Computed values

With HSE06 ΔSCF on r²SCAN+rVV10 geometries, we obtain for a Si atom (bonded to N and 3 C) of intact adsorbed SiMe3(NMe2) on hydroxylated m-HfO2(-111) slab with 2.3 singly coordinated and 2.3 bridge-bonded OH groups per nm² of surface (adsorbate coverage of 0.76 per nm²) (remark: not checked against measurements) a chemical shift of the silicon 2p3/2 binding energy relative to Si with one N and 3 C neighbours in N,N-dimethyltrimethylsilylamine vapour of 0.07 eV. With r²SCAN+rVV10//rev-vdW-DF2, we obtain for *AlHI2 → *AlI2 + *H on theta-CuAl2(001) (Al-terminated) (remark: the same calculation in rev-vdW-DF2 missed its lab check) an Ea from the adsorbed reactant of 0.68 eV and an ETS relative to the gas-phase reactant of -1.49 eV. With rev-vdW-DF2, we obtain for the reaction Al(Cp)* → Al* + (Cp)* on Al/Sc-terminated Al3Sc(111) a breaking Al-C bond distance at the TS of 2.29 Å, a magnitude of the TS imaginary frequency with the slab atoms held fixed of 73 cm^-1 and a ZPVE correction to the forward barrier height of -0.04 eV. With rev-vdW-DF2, we obtain for Ru(acac)2* + H* → Ru(acac)* + Hacac* on Ru(10-11) (Hacac: acetylacetone (enol), acac: acetylacetonate) (remark: this method missed its lab check; only an estimate, as no saddle converged) an activation energy relative to the separately adsorbed reactants of 1.92 eV. Calculations on Ti on Ga's site at the antiphase boundary on (110) in GaAs (F-43m) (after sliding sideways from the ideal structure, charge +1) with r²SCAN (VASP) yield a Bader charge on Ti at the site closest to the fault plane of 1.4 e, a minimum Ti–As separation for the site nearest the fault plane of 2.460 Å, an off-center displacement of Ti at the site closest to the fault plane of 0.20 Å, a Bader charge of Ti far from the fault of 1.5 e, a shortest Ti–As bond length far from the fault of 2.474 Å and a Ti off-site displacement (far from the fault plane) of 0.01 Å. With RPBE//r²SCAN+rVV10, we obtain for the reaction SiMe3(NMe2) → C5H14NSi* + H* (by C-H scission, on the surface's metal atoms; SiMe3(NMe2) = (dimethylamino)trimethylsilane) on (2×1)-O/Mo(110) with 1/2 ML of O at 3-fold sites (lateral cell area: 1.12 nm²) (remark: not checked against measurements) a reaction energy from the separated reactants to the adsorbed products, with the surface annealed of 0.82 eV. With scalar-relativistic MP2, we obtain for a single gas-phase pair of neutral Co and I atoms (lowest state found, head-on (180° c.m. scattering), c.m. energies) (remark: not checked against measurements) a classical turning point at 1 eV of 1.801 Å, a classical turning point at 3 eV of 1.726 Å, a classical turning point at 10 eV of 1.571 Å, a classical turning point at 30 eV of 1.360 Å and a classical turning point at 100 eV of 1.091 Å. Calculations on the reaction As4(g) → As4* (adsorption of a growth species) on clean GaP(001)-2×4 with mixed dimers (periodic cell with a 2.36 nm² cross section) with HSE06-D3(BJ)//r²SCAN+rVV10 (remark: not checked against measurements) yield an adsorption energy (negative if bound) of -1.25 eV. Calculations on CH3C* → CH2C* + H* on Ni(111) with RPBE//rev-vdW-DF2 (remark: not checked against measurements) yield a ΔE_rxn (species adsorbed separately) of 0.43 eV. With transition-state theory on rev-vdW-DF2//r²SCAN+rVV10, we obtain for H2 adsorbed on amorphous Si3N4 with 4.3 NH2 and 4.3 NH per nm², carrying the product of Mo(C6H6)2 → Mo(C6H6)* + C6H6 (lateral cell area 1.16 nm², under 10 Pa of gas) (remark: not checked against measurements; includes a rearrangement of the surface; one patch of a glass that a learned potential made; the adsorbed molecule has a nearly broken bond; the precursor's own reaction is doubtful; the slab has a lower form) a log10 θeq of the intact molecule at 250 °C, neglecting reactions of -10.1. With r²SCAN, we obtain for a Ga atom (neighbours O at 1.79, 1.84, 1.87 and 1.92 Å; nearest metal Ga at 3.16 Å; 2.33 Å from the defect) at interstitial H (charge +1; as a hydroxyl; nearest metals Ga at 2.3 Å, In at 2.7 Å, In at 2.8 Å, Ga at 2.8 Å and In at 3.0 Å) in a-InGaZnO4 (remark: such values missed their lab check; a learned potential made the glass; the sign means little, as η is near 1) a ⁷¹Ga quadrupolar coupling constant C_Q of -17.3 MHz and an EFG tensor asymmetry of 0.98. With r²SCAN molecular dynamics, we obtain for one impact of a neutral 4 eV Xe atom on bare Pt(111) (incident at 45° from the normal, on a line that passes 1.72 Å from Pt at the top and 1.99 Å from Pt at the top, slab at 0 K, depths below the host's highest atom, negative above it) (remark: one trajectory, not a mean) a potential energy gain after 1.3 fs of -0.06 eV, a potential energy gain after 27.2 fs of -0.10 eV, a potential energy gain after 53.7 fs of -0.11 eV, a potential energy gain after 80.2 fs of -0.03 eV, a potential energy gain after 107.3 fs of 0.36 eV and a potential energy gain after 136.7 fs of 1.41 eV. With ωB97M(2)//PBE0-D3(BJ), we obtain for the gas-phase reaction In(NEt2)3 + H2O → In(NEt2)2(OH) + HNEt2 (remark: not checked against measurements) a ΔH_298K for the reaction of -25.8 kJ/mol. Calculations on Y–Si co-doped polar o-phase HfO2 (Pca2_1) with Y on 12.5% and Si on 6.25% of cation sites, compensated by vacancies on 3.12% of O sites (σ = 0, single SQS configuration, Hf26Y4Si2O62) with r²SCAN (remark: not checked against measurements; the polar phase is strongly distorted) yield a unit-cell dimension a of 5.300 Å, a cell length b of 5.073 Å and a lattice parameter c of 5.114 Å. With r²SCAN+rVV10 with PBEsol's Born charges and ε∞, we obtain for Ruddlesden-Popper-type Sr4Ti3O10 ((001) film at -1% biaxial strain, space group Cmce, the ideal Ruddlesden-Popper cell's axes a ≤ b, single domain at 0 K and fixed strain) (remark: this method missed its lab check) a smallest eigenvalue of the static dielectric tensor of 42.8, an intermediate principal component of the diagonalized static dielectric tensor of 117 and a highest principal value of the static permittivity tensor of 118. Calculations on the sublimation 1/2 Ga2(C8H15N2)2(Me)4(s) → GaC10H21N2(g) (C8H15N2 has SMILES CC(C)(C)N=C1CCC[N-]1) (molecular solid, P21/c, 4 f.u. per primitive cell, assumed isostructural with the aluminum analogue) with PBE0-D4//rev-vdW-DF2 (remark: the same calculation in rev-vdW-DF2 missed its lab check on differences between like compounds) yield a sublimation energy excluding zero-point and thermal contributions of 107.0 kJ/mol and a ΔH_sub(298 K) estimated as ΔE_static − 2RT of 102.0 kJ/mol.